Formula  Case  Theory  Remark  Metastable (1+/0) level relative to the valence band maximum [eV]  Metastable (1+/0) level's depth below the conduction band minimum [eV]
ferroelectric orthorhombic HfO2  defect pair of hydrogen at an interstitial site and a substitutional magnesium impurity at the hafnium site  HSE06  the host may rearrange around Mg_Hf–H_i(+1)  1.16  4.92